Computed values

Compound, Symmetry, Case, Theory, Remark, Result
AgNi2VS4, P-42m, -1% biaxial strain in the (001) plane, PBEsol+DMFT, -, largest paramagnetic-state d-shell local moment at long times 0.409 μ_B; maximum equal-time d-shell moment 1.769 μ_B; mass enhancement m*/m 1.791
monoclinic InAl3BP5, Cm, -, HSE06, doubtful, me* 0.42 m_0
HfSi3O8, C2/m, -, SevenNet-l3i5 (machine-learned potential), -, cell volume per atom 9.1 Å³ per atom
Bi-IV, Cmce, -2.25% biaxial strain in the (010) plane, PBEsol, doubtful, strain-induced change in total energy 8.264 meV atom⁻¹